First-principles data

At the r²SCAN+rVV10 level, the reaction O-H* + TaCl5 → O-TaCl4* + HCl (first ligand exchange) on hydroxylated (-111) surface of monoclinic ZrO<sub>2</sub>, bearing 4.5 bridging OH groups per square nanometre (A = 1.33 nm² per surface cell) shows a bond distance of the new Ta-O bond in the product state of 1.80 Å.